Computed values

double perovskite WMgBa2O6 | HSE06 | complexity factor of the electrons in HSE06: 3.9 | electron mass in HSE06, in the lightest direction: 1.21 mₑ | electron mass in HSE06, in the heaviest direction: 1.21 mₑ | least vertical distance from the electrons' band to the next, near its edge, in HSE06: 0.67 eV | assured complexity factor of the electrons in HSE06: 3.9 | assured density-of-states mass of the electrons in HSE06: 3.01 mₑ
Ga3InN4 in Cm, #8 | HSE06 | complexity factor of the electrons in HSE06: 1 | electron mass in HSE06, in the lightest direction: 0.17 mₑ | electron mass in HSE06, in the heaviest direction: 0.18 mₑ | least vertical distance from the electrons' band to the next, near its edge, in HSE06: 2.6 eV | assured complexity factor of the electrons in HSE06: 1 | assured density-of-states mass of the electrons in HSE06: 0.17 mₑ
ReLa2O5 in I4/m, #87 | HSE06 | complexity factor of the electrons in HSE06: 2.3 | electron mass in HSE06, in the lightest direction: 0.83 mₑ | electron mass in HSE06, in the heaviest direction: 3.53 mₑ | least vertical distance from the electrons' band to the next, near its edge, in HSE06: 0.17 eV | assured complexity factor of the electrons in HSE06: 2.3 | assured density-of-states mass of the electrons in HSE06: 2.61 mₑ
TaSb3O7 in C222_1, #20 | HSE06 | complexity factor of the electrons in HSE06: 1.2 | electron mass in HSE06, in the lightest direction: 0.46 mₑ | electron mass in HSE06, in the heaviest direction: 1.90 mₑ | least vertical distance from the electrons' band to the next, near its edge, in HSE06: 0.55 eV | assured complexity factor of the electrons in HSE06: 1.2 | assured density-of-states mass of the electrons in HSE06: 0.80 mₑ
pyrochlore Sc2Ge2O7 | HSE06 | complexity factor of the electrons in HSE06: 5.2 | electron mass in HSE06, in the lightest direction: 1.97 mₑ | electron mass in HSE06, in the heaviest direction: 1.97 mₑ | least vertical distance from the electrons' band to the next, near its edge, in HSE06: 0.00 eV | assured complexity factor of the electrons in HSE06: 5.2 | assured density-of-states mass of the electrons in HSE06: 5.91 mₑ
calcite-type InBO3 | HSE06 | complexity factor of the electrons in HSE06: 1 | electron mass in HSE06, in the lightest direction: 0.41 mₑ | electron mass in HSE06, in the heaviest direction: 0.64 mₑ | assured complexity factor of the electrons in HSE06: 1 | assured density-of-states mass of the electrons in HSE06: 0.47 mₑ | least vertical distance from the electrons' band to the next, near its edge, in HSE06, up to 5 eV: 3.43 eV
BaGe2O5 in Cmce, #64 | HSE06 | complexity factor of the electrons in HSE06: 1 | electron mass in HSE06, in the lightest direction: 0.28 mₑ | electron mass in HSE06, in the heaviest direction: 0.48 mₑ | least vertical distance from the electrons' band to the next, near its edge, in HSE06: 0.58 eV | assured complexity factor of the electrons in HSE06: 1 | assured density-of-states mass of the electrons in HSE06: 0.33 mₑ
6H-perovskite MgBa3Sb2O9 | HSE06 | complexity factor of the electrons in HSE06: 1 | electron mass in HSE06, in the lightest direction: 0.37 mₑ | electron mass in HSE06, in the heaviest direction: 0.42 mₑ | least vertical distance from the electrons' band to the next, near its edge, in HSE06: 0.75 eV | assured complexity factor of the electrons in HSE06: 1 | assured density-of-states mass of the electrons in HSE06: 0.39 mₑ
Sn9TiO20 in C2/m, #12 | HSE06 | complexity factor of the electrons in HSE06: 1 | electron mass in HSE06, in the lightest direction: 0.24 mₑ | electron mass in HSE06, in the heaviest direction: 0.30 mₑ | least vertical distance from the electrons' band to the next, near its edge, in HSE06: 0.94 eV | assured complexity factor of the electrons in HSE06: 1 | assured density-of-states mass of the electrons in HSE06: 0.27 mₑ
Ti2SrBaO6 in P4/mmm, #123 | HSE06 | complexity factor of the electrons in HSE06: 3.9 | electron mass in HSE06, in the lightest direction: 0.68 mₑ | electron mass in HSE06, in the heaviest direction: 0.71 mₑ | least vertical distance from the electrons' band to the next, near its edge, in HSE06: 0.00 eV | assured complexity factor of the electrons in HSE06: 3.9 | assured density-of-states mass of the electrons in HSE06: 1.73 mₑ
T2-Al2MgC2 in P-3m1, #164 | HSE06 | complexity factor of the electrons in HSE06: 6.2 | electron mass in HSE06, in the lightest direction: 0.33 mₑ | electron mass in HSE06, in the heaviest direction: 0.46 mₑ | least vertical distance from the electrons' band to the next, near its edge, in HSE06: 2.06 eV | assured complexity factor of the electrons in HSE06: 6.2 | assured density-of-states mass of the electrons in HSE06: 1.24 mₑ
CaAs2O6 in P-31m, #162 | HSE06 | complexity factor of the electrons in HSE06: 1 | electron mass in HSE06, in the lightest direction: 0.42 mₑ | electron mass in HSE06, in the heaviest direction: 0.64 mₑ | least vertical distance from the electrons' band to the next, near its edge, in HSE06: 1.87 eV | assured complexity factor of the electrons in HSE06: 1 | assured density-of-states mass of the electrons in HSE06: 0.47 mₑ